Crystal, Symmetry, System, Functional, Remark, Result, observed
triclinic In4S2TeSe3, P1, -, r²SCANh, doubtful: it includes the strain energy of another functional's geometry, energy of mixing from In2STe2 and In2SSe2 in the Imm2 structure 5.528 meV/atom, -
hexagonal PbSe (lead(II) selenide), P63/mmc, -, DFT-PBEsol, -, shear modulus (Hill average) 23.71 GPa; Young's modulus (Hill average) 61.71 GPa; elastic constant C11 66.57 GPa; elastic constant C12 37.04 GPa; elastic constant C13 42.98 GPa; elastic constant C33 97.89 GPa, "PbSe (Fm-3m): shear modulus = 25.3 GPa (300 K, ultrasonic pulse-echo), Young's modulus = 64.3 GPa (polycrystal, PECS sintered, resonant ultrasound spectroscopy)"
trigonal Co2BaF6, P-31m, "+2.4% strain along the [11-20] axis, no transverse cell relaxation", r²SCAN0, -, net magnetic moment 0.67 μB/atom, -
trigonal Ga2BaH2, P-3m1, -, DFT-PBEsol, doubtful, phonon-limited resistivity at 300 K 35.3 μΩ cm, -
monoclinic SnIn4, C2/m, -0.75% isotropic strain within the (001) plane, DFT-HSE06, -, calculated band gap 0.00 eV, -
hexagonal Rh5Mg, P-62m, -1% isotropic strain within the (0001) plane, HSE03, -, calculated band gap 0.00 eV, -
C15 LaCo2, Fd-3m, -, DFT-r2SCAN, -, net magnetic moment 0.52 μB/atom, -
tetragonal Mo4CrNb3, P4/mmm, same cell size and shape as Nb3TiMo4, rMS-RPBEl, -, density of states within about 0.2 eV of the Fermi level 0.556 states/eV per atom, -
orthorhombic MoNb3C2N2, Pmm2, -, r²SCAN+SOC, -, density of states within about 0.2 eV of the Fermi level 0.419 states/eV per atom, -
tetragonal NbTi2Si2, P4/mbm, -, AM05, -, volume 15.0 Å³/atom, -
InGaAl2P4, P-42m, -, OFR2, -, calculated band gap 1.64 eV, -
cubic GaNiFeMn, F-43m, -, DFT-PBEsol, -, volume 11.4 Å³/atom, -
rhombohedral Pb2FeNaO6, R3, -, rev-vdW-DF2+U, -, net magnetic moment 0.30 μB/atom, -
trigonal RuSF, P3m1, -, rVV10, -, lowest optical phonon at the zone centre (negative if imaginary) 190.1 cm⁻¹, -
trigonal Si5Sn, P3m1, -, GFN1-xTB (tight binding), -, bulk modulus 76 GPa, -
cubic Cu4AgRh, F-43m, -, DFT-r2SCAN, -, phonon-limited resistivity at 300 K 7.4 μΩ cm, -